According to PET-MAD-S 1.6 (machine-learned potential), rhombohedral LaSrNS (space group R3m, #160) has a mean atomic volume of 22.3 Å³ per atom. According to r2SCAN, orthorhombic NiNbSi (space group Imma, #74) has a mean atomic volume of 13.0 Å³ per atom. At the r2SCAN level, Rb2ScO6Cl (space group Fm-3m) shows a mean atomic volume of 11.9 Å³ per atom. According to EAM (force field), tetragonal Mo2Ta (space group P4/mmm, #123) has a mean atomic volume of 16.3 Å³ per atom. At the PBEsol level, vacancy-ordered double perovskite rubidium hexabromotellurate(IV) (space group Fm-3m, #225) shows a mean atomic volume of 34.2 Å³ per atom. According to GFN1-xTB (tight binding), Pb4STe3 (space group C2/m) (+1.5% uniaxial strain along [010]) has a mean atomic volume of 28.1 Å³ per atom. According to HSE06, rhombohedral Cu3Pt4 (space group R3, #146) has a mean atomic volume of 13.9 Å³ per atom. At the r2SCAN level, zinc blende germanium carbide (space group F-43m, #216) shows a mean atomic volume of 11.9 Å³ per atom. According to r2SCAN, NaTlS2 (space group R-3m) has a mean atomic volume of 22.2 Å³ per atom. At the SCAN+rVV10 level, orthorhombic IrAsTe (space group Pmn21, #31) shows a mean atomic volume of 20.0 Å³ per atom. According to SevenNet-0 (machine-learned potential), monoclinic CdCaSr4O6 (space group C2/m, #12) has a mean atomic volume of 16.3 Å³ per atom. At the r²SCAN-L level, CsKRb2Te2 (space group P-3m1) shows a mean atomic volume of 42.4 Å³ per atom. At the r²SCAN+SOC level, orthorhombic Al2GaInN4 (space group Pmm2, #25) shows a mean atomic volume of 11.8 Å³ per atom. According to r2SCAN, monoclinic TiK2Cl2I4 (space group C2/m, #12) has a mean atomic volume of 35.9 Å³ per atom. At the LDA level, Cd3HgSeS2Te (space group Cm) shows a mean atomic volume of 26.6 Å³ per atom. According to N12, Sn3Pb3S2Se4 (space group C2) has a mean atomic volume of 27.2 Å³ per atom.